GaN(10-10) (clean surface), Cl atom (in AlCl2; bonded to Al) of reacted AlCl3 (split into AlCl2 (on Ga and N) and Cl (on Ga)), 1.01 nm⁻² coverage / r²SCAN on r²SCAN+rVV10 geometries (remark: other products may be lower) / Bader effective charge of chlorine in the ground state: -0.80 e / atoms-in-molecules (AIM) charge on Cl with the core vacancy present and its charge counted: 0.00 e / adsorbate Bader electron gain in the core-hole state (overstates charge transfer): 0.18